| crystal | theory | remark | result |
|---|---|---|---|
| P-3m1 CaMg2Bi2(10-11) on Fm-3m K2Se(110), fit 2 | r2SCAN+rVV10 | - | work of separation 0.666 J/m^2; shortest interatomic distance across the interface 2.50 angstrom; interface dipole potential step ΔV 1.10 eV |
| Pnma HfSi(001) on Im-3m W(110), fit 3 | r2SCAN+rVV10 | - | work of separation 4.26 J/m^2; shortest interatomic distance across the interface 2.51 angstrom; work function of HfSi minus that of W -1.17 eV |
| InVO4(011) on a LaYO3(110) substrate | r2SCAN+rVV10 | - | work of separation 2.12 J/m^2; shortest interatomic distance across the interface 2.09 angstrom; interface dipole potential step ΔV 2.30 eV |
| Nd2O2Te(101) on a Gd2O3(110) substrate | r2SCAN+rVV10 | - | work of separation 1.55 J/m^2; shortest interatomic distance across the interface 2.22 angstrom; interface dipole potential step ΔV -0.244 eV |
| cubic CdSe(110) on a CuCl(110) substrate | r2SCAN+rVV10 | - | work of separation 0.277 J/m^2; shortest interatomic distance across the interface 2.32 angstrom; interface dipole potential step ΔV -0.491 eV |
| NiSi(111) on a SnF3(100) substrate | r2SCAN+rVV10 | this method failed a lab check: work of separation | work of separation 0.689 J/m^2 |
| interface between K(110) and CeO2(111) | r2SCAN+rVV10 | this method failed a lab check: a work of adhesion's change between two substrates | work of separation 1.03 J/m^2; work of adhesion (capped at twice the metal surface energy) 0.265 J/m^2; angle of contact 0 deg |
| F-43m ZnSe(110) on P4/nmm SnO(001) | r2SCAN+rVV10 | - | work of separation 0.365 J/m^2; shortest interatomic distance across the interface 2.75 angstrom; interface dipole potential step ΔV 0.805 eV |